Relaxed structures from a DFT study of Cl on O's site in ZrO2 (P21/c); at a 3-fold site of O

They can include metastable forms, forms that only their symmetry keeps from distorting, and reference structures, such as a clean host or a free molecule. Many lattices were held, and may come from another functional. Learned potentials proposed many of the starting structures, and made any amorphous part.

A supercell with the defect (1 Cl, 47 O and 24 Zr atoms, net moment 1 μB), relaxed in r2SCAN:
72
Lattice="-6.0151 5.2249 5.2704 -6.0151 -5.2249 5.2704 3.43 0 10.5114" pbc="T T T"
O -3.547 0.836 3.413
Zr -1.742 -0.163 3.809
Zr -4.655 2.411 4.145
Zr -4.695 -2.832 4.158
O -2.928 -1.735 4.365
O -1.117 1.27 5.17
O -5.769 -1.305 5.379
O -0.618 -1.243 5.377
O -5.719 3.912 5.377
O -3.923 -3.48 6.077
O -3.929 1.737 6.085
Zr -2.17 -2.419 6.339
Zr -2.203 2.835 6.38
Zr -5.064 0.143 6.802
Zr 0.049 0.227 6.815
O -3.335 -0.885 7.052
O -6.693 -3.854 7.825
O -6.643 1.285 7.789
O -1.537 1.343 7.782
O -6.2 -1.352 8.013
O -1.02 -1.359 7.989
O -6.283 3.843 8.013
O -4.383 -4.366 8.722
O -4.356 0.844 8.724
O -9.517 0.855 8.735
O 0.745 0.795 8.793
Zr -7.778 -0.215 9
Zr -2.608 -0.23 8.99
Zr 2.524 -0.241 9.003
Zr -5.542 -2.811 9.433
Zr -5.524 2.389 9.428
O -8.925 -1.782 9.677
O -3.808 -1.768 9.677
O -3.832 3.507 9.692
O -7.124 1.274 10.397
O -2.101 1.315 10.38
O -6.64 -1.26 10.649
O -1.513 -1.219 10.603
O -4.824 -3.43 11.385
O -4.841 1.794 11.38
O 0.195 1.951 11.401
Zr -3.045 -2.402 11.607
Zr -3.075 2.887 11.631
Cl 1.112 -0.492 11.757
Zr -11.138 0.223 12.07
Zr -5.97 0.215 12.063
Zr -1.139 0.386 12.057
O -9.409 -0.863 12.334
O -4.202 -0.819 12.29
O -4.199 4.457 12.311
O -2.4 -3.873 13.047
O -7.565 1.352 13.035
O -2.616 1.424 13.145
O -1.9 -1.35 13.233
O -7.087 -1.352 13.264
O -1.872 3.92 13.253
O -5.319 0.742 14.045
Zr -3.501 -0.264 14.239
Zr -8.637 -0.199 14.262
Zr -6.426 -2.816 14.705
Zr -6.37 2.402 14.665
O -4.518 3.257 14.774
O -4.653 -1.822 14.925
O -2.816 -3.975 15.679
O -2.771 1.185 15.687
O -7.966 1.296 15.686
O -7.517 -1.22 15.878
O -5.651 1.846 16.656
Zr -3.765 2.587 16.801
Zr -3.973 -2.397 16.879
Zr -6.838 0.232 17.317
O -5.05 -0.769 17.545

A supercell with the defect (1 Cl, 47 O and 24 Zr atoms, net moment 1 μB), relaxed in HSE06:
72
Lattice="-6.0151 5.2249 5.2704 -6.0151 -5.2249 5.2704 3.43 0 10.5114" pbc="T T T"
O -3.538 0.864 3.403
Zr -1.741 -0.162 3.815
Zr -4.693 -2.834 4.158
Zr -4.649 2.412 4.151
O -2.942 -1.712 4.385
O -1.104 1.273 5.16
O -5.781 -1.305 5.386
O -0.633 -1.243 5.387
O -5.731 3.905 5.384
O -3.914 -3.499 6.053
O -3.914 1.718 6.067
Zr -2.177 -2.419 6.334
Zr -2.205 2.836 6.379
Zr -5.06 0.146 6.805
Zr 0.061 0.225 6.818
O -3.35 -0.907 7.072
O -6.681 -3.858 7.816
O -6.634 1.285 7.78
O -1.519 1.339 7.772
O -1.032 -1.359 7.998
O -6.208 -1.349 8.022
O -6.289 3.845 8.027
O -4.367 -4.343 8.696
O -9.502 0.881 8.713
O -4.343 0.865 8.698
O 0.768 0.821 8.766
Zr 2.525 -0.251 8.994
Zr -7.779 -0.216 8.998
Zr -2.611 -0.232 8.985
Zr -5.536 -2.814 9.432
Zr -5.515 2.387 9.43
O -8.94 -1.755 9.706
O -3.823 -1.744 9.697
O -3.844 3.529 9.715
O -7.114 1.278 10.388
O -2.086 1.319 10.359
O -1.532 -1.219 10.608
O -6.652 -1.262 10.656
O -4.804 -3.462 11.355
O -4.825 1.765 11.351
O 0.23 1.933 11.364
Zr -3.047 -2.394 11.604
Zr -3.059 2.871 11.628
Cl 1.093 -0.517 11.803
Zr -11.134 0.223 12.071
Zr -5.97 0.219 12.059
Zr -1.138 0.412 12.061
O -4.226 -0.849 12.312
O -4.21 4.422 12.336
O -9.422 -0.885 12.357
O -2.386 -3.872 13.038
O -7.556 1.349 13.023
O -1.93 -1.346 13.248
O -2.635 1.415 13.157
O -7.1 -1.35 13.271
O -1.875 3.922 13.262
O -5.309 0.768 14.015
Zr -3.505 -0.256 14.235
Zr -8.643 -0.205 14.262
Zr -6.414 -2.816 14.702
Zr -6.373 2.397 14.665
O -4.538 3.281 14.807
O -4.663 -1.79 14.942
O -2.807 -3.981 15.67
O -2.763 1.189 15.687
O -7.957 1.295 15.677
O -7.522 -1.223 15.885
O -5.635 1.81 16.629
Zr -3.766 2.585 16.794
Zr -3.973 -2.393 16.875
Zr -6.836 0.232 17.321
O -5.065 -0.799 17.575

A supercell with the defect (1 Cl, 47 O and 24 Zr atoms, net moment 1 μB), relaxed in PBEsol:
72
Lattice="-6.0151 5.2249 5.2704 -6.0151 -5.2249 5.2704 3.43 0 10.5114" pbc="T T T"
O -3.541 0.838 3.402
Zr -1.739 -0.171 3.811
Zr -4.653 2.403 4.14
Zr -4.7 -2.839 4.161
O -2.936 -1.727 4.38
O -1.113 1.272 5.17
O -5.774 -1.305 5.38
O -0.618 -1.242 5.382
O -5.719 3.915 5.378
O -3.919 -3.487 6.068
O -3.924 1.731 6.076
Zr -2.167 -2.411 6.337
Zr -2.203 2.845 6.379
Zr -5.063 0.15 6.799
Zr 0.042 0.239 6.818
O -3.345 -0.895 7.066
O -6.692 -3.857 7.825
O -6.642 1.277 7.782
O -1.541 1.346 7.785
O -6.204 -1.355 8.013
O -1.025 -1.357 7.993
O -6.286 3.836 8.016
O -4.375 -4.357 8.714
O -9.511 0.863 8.727
O -4.348 0.853 8.715
O 0.75 0.808 8.786
Zr -7.778 -0.222 8.999
Zr -2.606 -0.236 8.99
Zr 2.525 -0.243 9.006
Zr -5.541 -2.817 9.434
Zr -5.526 2.38 9.425
O -8.933 -1.774 9.691
O -3.809 -1.76 9.688
O -3.837 3.513 9.699
O -7.119 1.274 10.394
O -2.098 1.314 10.389
O -6.642 -1.26 10.649
O -1.504 -1.216 10.609
O -4.817 -3.435 11.378
O -4.831 1.79 11.37
O 0.188 1.929 11.4
Zr -3.042 -2.398 11.607
Zr -3.086 2.908 11.626
Cl 1.114 -0.503 11.781
Zr -1.137 0.376 12.046
Zr -11.142 0.231 12.069
Zr -5.971 0.22 12.061
O -9.416 -0.869 12.344
O -4.205 -0.828 12.299
O -4.214 4.451 12.321
O -2.394 -3.87 13.045
O -7.561 1.352 13.033
O -2.586 1.426 13.119
O -1.884 -1.341 13.226
O -7.087 -1.349 13.265
O -1.884 3.919 13.253
O -5.301 0.757 14.026
Zr -3.501 -0.278 14.236
Zr -8.635 -0.202 14.259
Zr -6.433 -2.822 14.709
Zr -6.371 2.391 14.662
O -4.526 3.271 14.789
O -4.666 -1.81 14.942
O -2.824 -3.974 15.682
O -2.766 1.186 15.669
O -7.961 1.297 15.683
O -7.524 -1.219 15.882
O -5.639 1.829 16.641
Zr -3.756 2.588 16.794
Zr -3.971 -2.391 16.882
Zr -6.841 0.239 17.318
O -5.068 -0.79 17.562

A supercell with the defect (1 Cl, 47 O and 24 Zr atoms, net moment 1 μB), relaxed in RPBE:
72
Lattice="-6.0151 5.2249 5.2704 -6.0151 -5.2249 5.2704 3.43 0 10.5114" pbc="T T T"
O -3.558 0.812 3.431
Zr -1.741 -0.169 3.804
Zr -4.656 2.408 4.144
Zr -4.694 -2.833 4.159
O -2.911 -1.758 4.339
O -1.13 1.265 5.177
O -5.758 -1.301 5.374
O -0.602 -1.241 5.37
O -5.71 3.921 5.372
O -3.934 -3.455 6.103
O -3.947 1.764 6.111
Zr -2.165 -2.415 6.338
Zr -2.202 2.838 6.381
Zr -5.067 0.146 6.802
Zr 0.044 0.232 6.815
O -3.319 -0.856 7.024
O -6.705 -3.852 7.829
O -6.655 1.289 7.797
O -1.552 1.346 7.791
O -6.192 -1.357 8.006
O -1.01 -1.362 7.984
O -6.277 3.841 8.002
O -4.373 0.818 8.75
O -4.401 -4.394 8.75
O -9.531 0.828 8.761
O 0.732 0.778 8.811
Zr -7.777 -0.219 9.001
Zr -2.609 -0.234 8.989
Zr 2.525 -0.237 9.003
Zr -5.545 -2.814 9.433
Zr -5.527 2.386 9.427
O -8.909 -1.808 9.653
O -3.791 -1.797 9.651
O -3.816 3.482 9.664
O -7.134 1.268 10.405
O -2.116 1.311 10.39
O -6.629 -1.257 10.644
O -1.499 -1.217 10.6
O -4.841 -3.403 11.411
O -4.854 1.816 11.402
O 0.176 1.964 11.43
Zr -3.043 -2.405 11.607
Zr -3.078 2.896 11.631
Cl 1.117 -0.476 11.739
Zr -11.138 0.227 12.07
Zr -5.971 0.218 12.065
Zr -1.145 0.376 12.058
O -9.391 -0.836 12.309
O -4.184 -0.796 12.268
O -4.189 4.483 12.286
O -7.573 1.355 13.043
O -2.41 -3.871 13.052
O -2.616 1.432 13.141
O -1.876 -1.354 13.223
O -1.864 3.916 13.248
O -7.075 -1.356 13.261
O -5.326 0.725 14.067
Zr -3.497 -0.271 14.238
Zr -8.632 -0.199 14.263
Zr -6.431 -2.821 14.71
Zr -6.369 2.401 14.666
O -4.509 3.246 14.754
O -4.645 -1.845 14.908
O -2.826 -3.972 15.684
O -2.782 1.183 15.687
O -7.974 1.293 15.691
O -7.509 -1.216 15.876
O -5.664 1.876 16.682
Zr -3.767 2.596 16.805
Zr -3.974 -2.395 16.879
Zr -6.836 0.236 17.317
O -5.037 -0.747 17.521
